First-principles data

La5Zn2In5 (C2/m) by r2SCAN -> first-neighbor distance r(Zn–In) 2.84 angstrom, shortest In–In bond length 3.11 angstrom, first-neighbor distance r(La–Zn) 3.15 angstrom, first-neighbor distance r(La–In) 3.29 angstrom
LaY14In (Amm2) by r2SCAN -> first-neighbor distance r(Y–In) 3.30 angstrom, first-neighbor distance r(La–Y) 3.40 angstrom, shortest Y–Y bond length 3.40 angstrom
Sc8GeSe4S3 (R-3m) by r2SCAN -> first-neighbor distance r(Sc–S) 2.59 angstrom, first-neighbor distance r(Sc–Ge) 2.62 angstrom, first-neighbor distance r(Sc–Se) 2.76 angstrom
CeVOTe2 (C2/m) by r2SCAN -> first-neighbor distance r(V–O) 2.12 angstrom, first-neighbor distance r(Ce–O) 2.32 angstrom, first-neighbor distance r(V–Te) 2.71 angstrom
Mg30ZnTiO32 (P4/mmm) by r2SCAN+U -> first-neighbor distance r(Mg–O) 2.05 angstrom, first-neighbor distance r(Zn–O) 2.12 angstrom, first-neighbor distance r(Ti–O) 2.17 angstrom
ScRhP (P-62m) by r2SCAN -> first-neighbor distance r(Rh–P) 2.45 angstrom, first-neighbor distance r(Sc–P) 2.68 angstrom
Sr2H3Cl (P-3m1) by r2SCAN -> first-neighbor distance r(Sr–H) 2.40 angstrom, shortest H–H bond length 2.62 angstrom, first-neighbor distance r(Sr–Cl) 3.15 angstrom
Ag3Zn4Al2 (C2/m) by r2SCAN -> first-neighbor distance r(Ag–Al) 2.69 angstrom, shortest Zn–Zn bond length 2.71 angstrom, first-neighbor distance r(Ag–Zn) 2.75 angstrom
HfNb3Ga2C2 (P3m1) by r2SCAN -> first-neighbor distance r(Nb–C) 2.19 angstrom, first-neighbor distance r(Hf–C) 2.23 angstrom, first-neighbor distance r(Nb–Ga) 2.82 angstrom
C6H10Br4FeN2 (P21/m) by r2SCAN+rVV10 -> first-neighbor distance r(N–H) 1.02 angstrom, first-neighbor distance r(H–C) 1.08 angstrom, shortest C–C bond length 1.36 angstrom, first-neighbor distance r(Fe–Br) 2.34 angstrom
V6CrAl (Amm2) by r2SCAN -> shortest V–V bond length 2.49 angstrom, first-neighbor distance r(V–Cr) 2.54 angstrom, first-neighbor distance r(V–Al) 2.60 angstrom
UPdSn (P63/mmc) by r2SCAN -> first-neighbor distance r(Pd–Sn) 2.86 angstrom, shortest U–U bond length 2.96 angstrom
BaNi6As2 (P4/mmm) by r2SCAN -> first-neighbor distance r(Ni–As) 2.32 angstrom, shortest Ni–Ni bond length 2.42 angstrom, first-neighbor distance r(Ba–As) 3.41 angstrom
Ba2AuScO4 (P4/mmm) by r2SCAN -> first-neighbor distance r(Au–O) 1.99 angstrom, first-neighbor distance r(Sc–O) 2.06 angstrom, first-neighbor distance r(Ba–O) 2.78 angstrom
RbTlGeOSeS (C2/m) by r2SCAN+rVV10 -> first-neighbor distance r(Ge–O) 1.84 angstrom, first-neighbor distance r(Ge–S) 2.17 angstrom, first-neighbor distance r(Ge–Se) 2.29 angstrom, first-neighbor distance r(Tl–S) 2.88 angstrom, first-neighbor distance r(Rb–O) 3.05 angstrom
Pd7InGe2 (I4/mmm) by r2SCAN -> first-neighbor distance r(Pd–Ge) 2.47 angstrom, first-neighbor distance r(Pd–In) 2.85 angstrom, shortest Pd–Pd bond length 2.85 angstrom